Task: estimate the rev-vdW-DF2 result for the band of the O-H stretch of hydrogen-bonded OH bonded to Si (one mode per cell) at the reacting site before the step O-MoCl4* + H2O → O-MoCl3(OH)* + HCl (earlier: MoCl5 binds at O-H and loses Cl as HCl) on α-cristobalite SiO2(101) with 4.9 single silanols per nm² (1.6 nm² cell) (remark: not checked against measurements).
Answer: absolute IR intensity A per cell (E-field perpendicular to the surface) 130 km/mol